Computed values

crystal	system	method	remark	result
interstitial oxygen near the interface between amorphous HfO2 and the underlying amorphous In3GaZn2O8	5.8 Å into the amorphous In3GaZn2O8 from interface 2, bonded to 1 O at charge +2, bonded to 1 Ga + 2 In + 1 Zn at charge -2	r2SCAN meta-GGA	one site in one model; a metastable level in HSE06; the glass itself may hold the carrier; the defect moves or rebonds away from this site; the same calculation in HSE06 missed its lab check	thermodynamic charge-state transition energy (0/-1) measured from the valence band top of amorphous In3GaZn2O8 0.84 eV
interstitial hydrogen near the interface between amorphous Al2O3 and the underlying amorphous In3GaZn2O8	distance to interface 2 = 0.2 Å, in a-Al2O3, CN(O) = 1 at q = +1, CN(Ga) = 1 at q = -1	HSE06 hybrid DFT	one site in one model; one charge is only metastable; this method missed its lab check	thermodynamic charge-state transition energy (+1/-1) measured from the valence band top of amorphous In3GaZn2O8 3.54 eV; E_CBM(a-In3GaZn2O8) − ε(+1/-1) -1.28 eV; thermodynamic charge-state transition energy (+1/-1) measured from the valence band top of amorphous Al2O3 4.04 eV; E_CBM(a-Al2O3) − ε(+1/-1) 1.40 eV